Computed values

CH2NH adsorbed on Al/Cu-terminated η2-CuAl (001) (b < c < a axis convention) by rev-vdW-DF2 → d_min(C–Al), adsorbate C to surface Al 2.06 Å, d_min(N–Al), adsorbate N to surface Al 1.99 Å, carbon–hydrogen bond length in the adsorbate 1.10 Å, carbon–nitrogen bond length in the adsorbate 1.51 Å, nitrogen–hydrogen bond length in the adsorbate 1.03 Å
surface-bound CH2CHNCH2 on aluminum-terminated Ni2Al3(10-11) by rev-vdW-DF2 → d_min(C–Al), adsorbate C to surface Al 2.06 Å, d_min(N–Al), adsorbate N to surface Al 2.00 Å, longest intra-adsorbate C-H bond length 1.10 Å, d(C–C) in the adsorbate 1.44 Å, longest intra-adsorbate C-N bond length 1.47 Å
cyclo[CCHCHCHCH] adsorbed on Al-terminated NiAl(100) by rev-vdW-DF2 → d_min(C–Al), adsorbate C to surface Al 2.01 Å, length of the longest C-C bond within the adsorbed species 1.45 Å, longest intra-adsorbate C-H bond length 1.10 Å
CH3 on hfac-covered Al-terminated θ-CuAl2(001) (2.2 hfac per nm²), 1.83 nm² cell, hfac: hexafluoroacetylacetonate by rev-vdW-DF2 (remark: the surface itself rearranges; the layer rearranges into a lower form than its reference; the search may have missed a lower arrangement of the layer) → d_min(C–Al), adsorbate C to surface Al 1.99 Å, carbon–hydrogen bond length in the adsorbate 1.10 Å
CH3CC_ad on the RhAl(110) facet terminated by both Al and Rh in the presence of 15.8 preadsorbed aluminum atoms per nm², cell cross-section 1.01 nm^2 by rev-vdW-DF2 (remark: the surface itself rearranges) → d_min(C–Al), adsorbate C to surface Al 1.96 Å, length of the longest C-C bond within the adsorbed species 1.51 Å, longest intra-adsorbate C-H bond length 1.11 Å
CH3 adsorbed on Al/Co-terminated CoAl(110) precovered with 6.6 CO per nm², 0.91 nm² cell by rev-vdW-DF2 → d_min(C–Al), adsorbate C to surface Al 2.15 Å, d_min(C–Co), adsorbate C to surface Co 2.22 Å, longest intra-adsorbate C-H bond length 1.12 Å
CHCC adsorbate on D0₂₃-type ZrAl3(110), Al termination by rev-vdW-DF2 → d_min(C–Al), adsorbate C to surface Al 2.05 Å, d_min(C–Zr), adsorbate C to surface Zr 2.50 Å, length of the longest C-C bond within the adsorbed species 1.37 Å, carbon–hydrogen bond length in the adsorbate 1.10 Å
CN_ad on the IrAl(110) facet terminated by both Al and Ir in the presence of 15.6 preadsorbed aluminum atoms per nm², cell cross-section 1.02 nm^2 by rev-vdW-DF2 (remark: the surface itself rearranges) → d_min(C–Al), adsorbate C to surface Al 1.95 Å, carbon–nitrogen bond length in the adsorbate 1.17 Å